Task: estimate the rev-vdW-DF2 result for N(CH$_{3}$)$_{2}$-covered N/Ti-terminated TiN(100) (lateral cell area: 1.07 nm²) (remark: a forced packing, past saturation).
Answer: surface work function at 6.5 adsorbates/nm² 3.31 eV and mean Bader charge per adsorbate at 6.5 per nm² -0.48 e

Task: estimate the r²SCAN+rVV10 result for initially unpassivated palladium (110) surface with chlorine adsorbed to an areal density of 9.3 atoms/nm² (A = 0.86 nm² per surface cell) (remark: a rebuilt layer, which a real surface needn't reach; its electronic state is in doubt; r2SCAN+rVV10's magnetism here may be an artefact; this method missed its lab check on level shifts).
Answer: work function Φ 6.15 eV and work-function difference, modified minus unmodified surface 1.40 eV

Q: What does PBEsol on rescaled r²SCAN geometries give for a free-standing 0.46 nm diameter [100] nanowire of elemental tantalum (Im-3m) (3-atom repeat unit) (remark: this method missed its lab check on elements' work functions)?
A: The work function Φ is 3.73 eV.

Task: estimate the RPBE on rescaled r²SCAN geometries result for a free-standing 5.01 nm thick (100) film of copper (Fm-3m) (28-layer slab) (remark: this method missed its lab check on elements' work functions).
Answer: work function Φ 4.31 eV

Q: What does r²SCAN give for a free-standing 1.07 nm thick (001) film of titanium disilicide (Fddd) (slab of 5 atomic planes, indexed with a shortest and c longest) (remark: this method missed its lab check on elements' work functions; magnetic here, unlike the bulk, perhaps spuriously)?
A: The work function Φ is 3.69 eV.

Q: What does r²SCAN+rVV10 give for epitaxial Ru strained to the in-plane lattice of Ir(110) (2 monolayers)?
A: The Φ is 4.49 eV, the shortest distance between the first layer and substrate Ir atoms is 2.74 Å, the Bader atomic charge averaged over the first layer is 0.15 e, the layer-resolved Hirshfeld spin moment per atom of the top layer, absolute value is 0.16 μ_B and the top-layer ε$_{d}$ relative to E$_{F}$ is -1.52 eV.

Q: What does rev-vdW-DF2//r²SCAN+rVV10 give for F-adsorbed NiSi(010) (10.6 atoms/nm² on the bare surface, Pnma setting with b shortest) (A = 1.13 nm² per surface cell) (remark: a rebuilt layer, which a real surface needn't reach; the starting surface has a lower form)?
A: The work function Φ is 6.47 eV and the work-function difference, modified minus unmodified surface is 1.60 eV.

Task: estimate the r²SCAN result for a free-standing 0.16 nm thick (100) film of molybdenum (Im-3m) (1-atomic-layer slab) (remark: this method missed its lab check on elements' work functions; the relaxation wasn't fully converged; magnetic here, unlike the bulk, perhaps spuriously).
Answer: work function Φ 4.28 eV